{"compound": "NbCo2Al", "space_group": "P4/mmm", "method": "MACE-MPA-0 (machine-learned potential)", "isotropic shear modulus μ (Hill approximation) [GPa]": 87.23, "isotropic Young's modulus in the Voigt–Reuss–Hill (VRH) scheme [GPa]": 228.8, "second-order elastic constant C11 [GPa]": 299.1, "second-order elastic constant C12 [GPa]": 116.7, "second-order elastic constant C13 [GPa]": 164.4, "second-order elastic constant C33 [GPa]": 350.1}
{"compound": "Lu2Si2O7", "space_group": "Fd-3m", "method": "DFT (PBEsol)", "lowest optical phonon frequency at Γ (imaginary shown as negative) [1/cm]": 43.42, "mean electronic dielectric constant ε∞": 4.119, "n∞ (orientational average)": 2.029, "optical anisotropy Δn (ne − no)": 0.000, "lab value": "Lu2Si2O7 (C2/m): refractive index = 1.74 (Ce-doped)"}
{"compound": "In2GaYN4", "space_group": "Pm", "system": "at a pressure of 1.5 GPa", "method": "DFT-LDA", "me* [m_0]": 0.12}
{"compound": "Ga2AlPAs2", "space_group": "I-4m2", "system": "under uniaxial strain of +1.5% in the [100] direction", "method": "DFT (PBEsol)", "E_strained − E_unstrained [meV atom⁻¹]": 1.678, "uniaxial stress (+ tensile, − compressive) [GPa]": 1.699}
{"compound": "ScLuAl2O6", "space_group": "R3", "method": "MACE-MPA-0 (machine-learned potential)", "isotropic shear modulus μ (Hill approximation) [GPa]": 89.77, "isotropic Young's modulus in the Voigt–Reuss–Hill (VRH) scheme [GPa]": 232.4, "second-order elastic constant C11 [GPa]": 327.6, "second-order elastic constant C12 [GPa]": 151.6, "second-order elastic constant C13 [GPa]": 105.2, "second-order elastic constant C33 [GPa]": 320.3}
{"compound": "TlIn3N4", "space_group": "P3m1", "method": "DFT (PBEsol)", "atomic volume [Å^3/atom]": 16}
{"compound": "HfSSe", "system": "sheet", "method": "DFT-LDA", "electron affinity χ [eV]": 5.3}
{"compound": "In2AlPSb2", "space_group": "C2/m", "system": "at 2 GPa", "method": "DFT (PBE)", "maximum distance from In to its first-shell neighbors [Å]": 3.129, "ΔV/V [%]": -5.633}
{"compound": "SnCoVO4", "space_group": "Imma", "method": "PBE+U", "lattice parameter along the a axis [Å]": 6.010, "lattice parameter b [Å]": 6.261, "length of lattice vector c [Å]": 9.307}
{"compound": "Ga2BP3", "space_group": "Imm2", "system": "+3% biaxial strain in the (001) plane", "method": "RPBE", "mh* (harmonic average over directions) [m_0]": 0.243}
{"compound": "Sn2PtS3Se3", "space_group": "Cm", "system": "(001) plane strained biaxially by +0.8%", "method": "r2SCAN+rVV10", "atomic volume [Å^3/atom]": 23}
{"compound": "LaAlO3", "space_group": "I4/mcm", "system": "(001) plane strained biaxially by +3%", "method": "PBE0@PBE", "computed lowest direct bandgap [eV]": 6.285, "lab value": "unstrained LaAlO3 (perovskite, R-3c): band gap = 5.6 eV"}
{"compound": "W4GaS8", "space_group": "F-43m", "system": "+0.75% biaxial strain in the (001) plane", "method": "DFT (PBEsol)", "computed energy gap [eV]": 0.0}
{"compound": "InF3", "space_group": "Pm-3m", "system": "using the ScF3 cell parameters", "method": "GW (G₀W₀@PBE)", "computed lowest direct bandgap [eV]": 8.938, "lab value": "unstrained InF3 (R-3c): band gap = 8.2 eV"}
{"compound": "MoTe2", "system": "2D form, strained +2.4% along both in-plane axes", "method": "r2SCAN meta-GGA", "electron affinity χ [eV]": 4.3}
{"compound": "ZrMoRuAu", "space_group": "F-43m", "system": "at a pressure of 2 GPa", "method": "PET-OMat-S (machine-learned potential)", "atomic volume [Å^3/atom]": 17}
{"compound": "ordered Ge0.25Si0.75", "space_group": "Cmcm", "system": "under uniaxial strain of +1.5% in the [001] direction", "method": "Tersoff (force field)", "E_strained − E_unstrained [meV atom⁻¹]": 2.059, "uniaxial stress (+ tensile, − compressive) [GPa]": 2.141}
{"compound": "RuNiGe4", "space_group": "R-3m", "system": "(10-10) plane strained biaxially by +2%", "method": "r2SCAN meta-GGA", "atomic volume [Å^3/atom]": 16}
{"compound": "GaAlP2", "space_group": "R3m", "system": "-2.4% biaxial strain in the (0001) plane", "method": "DFT-LDA", "atomic volume [Å^3/atom]": 19}
{"compound": "MnFe2Co2", "space_group": "Fmmm", "system": "(001) plane strained biaxially by -3%", "method": "MEAM (force field)", "E_strained − E_unstrained [meV atom⁻¹]": 24.69, "⟨σ∥⟩ (tension positive) [GPa]": -12.09}
{"compound": "Al4P2BiSb", "space_group": "Pmm2", "system": "under uniaxial strain of +2.4% in the [010] direction, other dimensions fixed", "method": "DFT (PBEsol)", "lowest optical phonon frequency at Γ (imaginary shown as negative) [1/cm]": 45.01}
{"compound": "MgEu", "space_group": "Pm-3m", "system": "under uniaxial strain of -2% in the [001] direction", "method": "DFT (PBE)", "atomic volume [Å^3/atom]": 32}
{"compound": "Fe2Co2N", "space_group": "P4/mmm", "system": "ε_biax = +1.6% in the (001) plane, all other strains zero", "method": "DFT (PBE)", "net magnetic moment μ [μB per atom]": 1.6}
{"compound": "ordered Sn0.25Si0.75O2", "space_group": "Cmmm", "method": "r2SCAN meta-GGA", "atomic volume [Å^3/atom]": 9}
{"compound": "BaPd2PAs", "space_group": "P4mm", "method": "DFT (PBE)", "formation energy from the elements [eV per atom]": -0.8}
{"compound": "ordered Ge0.5Si0.5O2", "space_group": "C2", "system": "ε_biax = +1.5% in the (001) plane, all other strains zero", "method": "DFT-LDA", "me* [m_0]": 0.63}
{"compound": "rock-salt InN", "space_group": "Fm-3m", "method": "DFT (PBE)", "crystal density [g cm⁻³]": 8.182, "mean NN distance [Å]": 2.356, "lattice parameter along the a axis [Å]": 4.711, "minimum distance from In to any other atom [Å]": 2.356, "lab value": "InN (hexagonal, P63mc): density = 6.88 g/cm³ (298 K)"}
{"compound": "Mg3CdO4", "space_group": "Pm-3m", "system": "-1% biaxial strain in the (001) plane", "method": "BLYP", "remark": "doubtful", "mh* (harmonic average over directions) [m_0]": 0.680}
{"compound": "ordered MgSe0.25Te0.75", "space_group": "I-42m", "method": "r2SCAN meta-GGA", "atomic volume [Å^3/atom]": 32}
{"compound": "cubic perovskite CsCdF3", "space_group": "Pm-3m", "system": "(001) plane strained biaxially by -2%", "method": "DFT (PBEsol)", "me* [m_0]": 0.40}
{"compound": "CuCrTaO4", "space_group": "P4122", "method": "r2SCAN meta-GGA", "net magnetic moment μ [μB per atom]": 0.0}
{"compound": "HfSnSi2O8", "space_group": "Immm", "method": "DFT (PBEsol)", "formation energy from the elements [eV per atom]": -2.6}